Simulation summary

With transition-state theory on r2SCAN+rVV10, we obtain for tricarbonyl(cycloheptatriene)molybdenum adsorbed on a full inhibitor layer of ethanol (bound by EtOH → C2H5O* + ½ H2; 6.7 per nm²) on bare TiN(100) surface (1.78 nm² supercell, gas pressure 10 Pa) (remark: not checked against measurements; its electronic state is in doubt; with estimated vibrations) a log10 θeq of the intact molecule at 250 °C, neglecting reactions of -10.2.